First-principles data

crystal & case & theory & remark & adsorption energy (negative if bound) [eV] \\
\hline
adsorbed C$_{2}$H$_{6}$ on clean InP(110) & not dissociated, surface concentration 0.68E14 cm-2 & RPBE-D3//r2SCAN+rVV10 & the same calculation in r2SCAN+rVV10 missed its lab check & -0.23 \\